Formula & Symmetry & Case & Method & Remark & Result & experiment \\
\hline
orthorhombic Ta3W2Nb3 & Imm2, no. 44 & pressure: 12 GPa & DFT-PBEsol & - & density of states N(E) averaged over approximately E_F ± 0.2 eV 0.959 states/eV per atom & - \\
HgZnSeTe & P1 & P1 order with 58% unlike pairs & Stillinger-Weber (force field) & - & bulk modulus B 57 GPa & - \\
rhombohedral K2InYI6 & R3, no. 146 & - & DFT-r2SCAN & - & formation energy per atom -1.58 eV atom⁻¹ & - \\
monoclinic GeGaF5 & C2/c, no. 15 & - & DFT-HSE06 & - & calculated lowest direct band-gap energy E_dir 5.644 eV; optical transition energy (median) 10.56 eV & - \\
rhombohedral CdInSbSe & R3m, no. 160 & - & HSEsol & - & calculated lowest direct band-gap energy E_dir 0.311 eV & - \\
Ti4Mo3 & C2/m & -3% biaxial strain in the (100) plane & DFT-r2SCAN & - & unit-cell parameter a 9.982 Å; length of lattice vector b 4.336 Å; c 5.126 Å; mass per unit volume 7.219 g/cm^3; average nearest-neighbor distance 2.627 Å; shortest Mo nearest-neighbour distance 2.600 Å & - \\
orthorhombic C2H6Br5SeTa & Cmc21, no. 36 & - & PET-OMat-S+D3(BJ) (machine-learned potential) & - & volume per atom 19.8 A^3/atom & - \\
tetragonal HfCrIr6 & P4/mmm, no. 123 & - & DFT (LDA) & doubtful & magnetocrystalline anisotropy energy (positive for an easy axis) -0.039 meV per atom; K_u -0.446 MJ/m³ & - \\
tetragonal O & P42/mnm, no. 136 & pressure: 8 GPa & HSE06+D3 & - & absorption edge at α = 10 μm⁻¹ 7.629 eV; reflectivity at 589 nm 3.702 %; refractive index n (λ = 589 nm) 1.476; imaginary refractive index (589 nm) 0.000; refractive index n (λ = 193 nm) 1.662; imaginary refractive index (193 nm) 0.000 & O2 (solid) at ambient pressure: refractive index 1.25 (4 K) \\
trigonal In2ScN3 & P3m1, no. 156 & - & DFT-PBEsol & - & calculated bandgap energy 0.69 eV & - \\
trigonal Hf2SnS4Se2 & P3m1, no. 156 & (0001) in-plane biaxial strain of -0.75% & rev-vdW-DF2 & - & optical transition energy (median) 3.934 eV; strain energy per atom 1.365 meV per atom; mean in-plane normal stress in the tension-positive convention -1.171 GPa & - \\
tetragonal TaNb2Mo3 & I4/mmm, no. 139 & - & r²SCAN+SOC & doubtful: it includes the strain energy of another functional's geometry & formation energy per atom -0.16 eV atom⁻¹ & - \\
orthorhombic MoIrSi & Pnma, no. 62 & - & PET-OMat-S (machine-learned potential) & - & lowest optical phonon frequency at Γ (imaginary shown as negative) 98.97 cm^-1 & - \\
monoclinic Bi2Sb2Te3S3 & Pm, no. 6 & - & sX-LDA & - & calculated bandgap energy 0.34 eV & - \\
BaFe2Sb4O14 & C2/c & - & DFT-PBEsol & - & formation energy per atom -1.30 eV atom⁻¹ & - \\
trigonal Ta2WMoN4 & P3m1, no. 156 & - & DFT-HSE06 & doubtful: it includes the strain energy of another functional's geometry & formation energy per atom -0.75 eV atom⁻¹ & - \\